Crystal; System; Theory; Remark; Result
isolated slab with 6 metal-atom layers built from bulk P21/c Hf0.5Zr0.5O2 in the (100) orientation; Hf planes alternating with Zr planes, HCl coverage: 1 per 27 Å² cell on each face; HSE06 on r2SCAN+rVV10 geometries; "this method missed its lab check; sensitive to the arrangement of H; the k-mesh can miss a band edge"; "bulk-based ionization potential (IP) of the surface with higher E_vac 9.51 eV; depth of the bulk valence band maximum below the lower of the two surface vacuum levels 9.46 eV"
Pca2_1 HfO2 (001) slab in vacuum (6 cation layers); polar axis c, 1×2 cell, with 2 × (OH⁻ added on the positive face and H⁺ added on the negative face), doped with 1 Nb for Hf and 1 N for O per 52 Å² cell, dopants in the outermost cation layer at the polarization's positive face; one-shot HSE06 on r2SCAN+rVV10 orbitals and geometries; "not checked against measurements; includes a lasting rearrangement of the host; sensitive to the arrangement of H; the k-mesh can miss a band edge"; "ionisation energy EI on the P+ side 7.15 eV; ionization energy (IE) at the face with negative polarization charge 6.64 eV; electron affinity E_vac − EC on the side with positive bound polarization charge 2.20 eV; P− surface electron affinity 1.69 eV; calculated VBM–CBM gap (counting any surface states) 4.95 eV"
Pca2_1 HfO2 (100) slab in vacuum (8 cation layers); polarization along c, H2O adsorbed on both sides, 2 per side per 25 Å² surface cell; r2SCAN+rVV10; "not checked against measurements; sensitive to the arrangement of H; the k-mesh can miss a band edge"; "mean ionization potential (IP) of the top and bottom surfaces 6.31 eV; E_vac − E_CBM averaged over both faces 1.27 eV; calculated VBM–CBM gap (counting any surface states) 5.05 eV"
isolated slab with 8 metal-atom layers built from bulk P21/c ZrO2 in the (-101) orientation; H2O uptake: 3 per 35 Å² per face; one-shot HSE06 on r2SCAN+rVV10 orbitals and geometries; "not checked against measurements; sensitive to the arrangement of H; the k-mesh can miss a band edge"; "mean ionization potential (IP) of the top and bottom surfaces 7.19 eV; E_vac − E_CBM averaged over both faces 1.68 eV; calculated VBM–CBM gap (counting any surface states) 5.51 eV"
unsupported 4-cation-layer slab model of the brookite TiO2 (010) surface; indices in the a, b, c = 9.2, 5.4, 5.1 Å setting, adsorbate-free; r2SCAN+rVV10; "not checked against measurements; the k-mesh can miss a band edge"; "mean ionization potential (IP) of the top and bottom surfaces 7.71 eV; E_vac − E_CBM averaged over both faces 4.36 eV; calculated VBM–CBM gap (counting any surface states) 3.35 eV"
(010) slab in vacuum with 3 cation layers cleaved from bulk θ-Al2O3 (space group C2/m); indices in the a, b, c = 11.8, 2.9, 5.6 Å setting, adsorbate-free; HSE06 on r2SCAN+rVV10 geometries; "not checked against measurements; the film left that phase as it relaxed, and what it became depends on the search; the k-mesh can miss a band edge"; "mean ionization potential (IP) of the top and bottom surfaces 8.67 eV; E_vac − E_CBM averaged over both faces 3.07 eV; calculated VBM–CBM gap (counting any surface states) 5.60 eV"
(10-10) slab in vacuum with 6 cation layers cleaved from bulk wurtzite GaN (space group P6_3mc); biaxially strained by +2%, no adsorbates; one-shot HSE06 on r2SCAN+rVV10 orbitals and geometries; "not checked against measurements; the k-mesh can miss a band edge"; "mean ionization potential (IP) of the top and bottom surfaces 6.46 eV; E_vac − E_CBM averaged over both faces 3.57 eV; calculated VBM–CBM gap (counting any surface states) 2.89 eV"
unsupported 8-cation-layer slab model of the (01-12) surface of α-Ga2O3 (corundum, R-3c); planes indexed using lattice constants 5.0, 5.0, 13.4 Å, after adsorption of 3 H2O on each face of the 27 Å² cell; one-shot HSE06 on r2SCAN+rVV10 orbitals and geometries; "not checked against measurements; some molecules are loosely bound and turn easily; sensitive to the arrangement of H; the k-mesh can miss a band edge"; "mean ionization potential (IP) of the top and bottom surfaces 8.79 eV; E_vac − E_CBM averaged over both faces 4.16 eV; calculated VBM–CBM gap (counting any surface states) 4.64 eV"
Pca2_1 HfO2 (100) slab in vacuum (6 cation layers); polar axis c, 1×2 cell, bare, doped with 1 Ti for Hf per 51 Å² cell, dopants in the second cation layer; r2SCAN+rVV10; "not checked against measurements; the k-mesh can miss a band edge"; "ionization energy (IE) on the side nearer the dopant atoms 7.64 eV; ionisation energy of the far face 7.65 eV; EEA at the dopant-side face 4.35 eV; electron affinity of the far surface 4.35 eV; calculated VBM–CBM gap (counting any surface states) 3.29 eV"
isolated slab with 6 metal-atom layers built from bulk P21/c ZrO2 in the (-111) orientation; 2 substitutional Y (Zr site, second cation layer) and 1 V_O per 44 Å² supercell, clean slab; one-shot HSE06 on r2SCAN+rVV10 orbitals and geometries; "not checked against measurements; the k-mesh can miss a band edge"; "ionization energy (IE) on the side nearer the dopant atoms 7.08 eV; ionisation energy of the far face 7.59 eV; EEA at the dopant-side face 1.90 eV; electron affinity of the far surface 2.41 eV; calculated VBM–CBM gap (counting any surface states) 5.18 eV"